First-principles data

We ran HSE06 on a C dopant on a Si site (C<sub>Si</sub>) in α-quartz silicon(IV) oxide (in its lowest form at each charge) (remark: the supercell may bias an open shell's anisotropy; not checked against measurements) and found that its change in formation energy at a hydrostatic volume change of -1.5% (charge +1, Fermi level at the valence band top) is -49 meV, its change in formation energy at a hydrostatic volume change of +1.5% (charge +1, Fermi level at the valence band top) is 54 meV, its change in formation energy at -2% biaxial strain in the (001) plane (charge +1, Fermi level at the valence band top) is -139 meV, its change in formation energy at +2% biaxial strain in the (001) plane (charge +1, Fermi level at the valence band top) is 155 meV, its change in formation energy at -1% strain under uniaxial stress along [100] in the most favourable orientation (charge +1, Fermi level at the valence band top) is -81 meV and its change in formation energy at +1% strain under uniaxial stress along [100] in the most favourable orientation (charge +1, Fermi level at the valence band top) is 12 meV.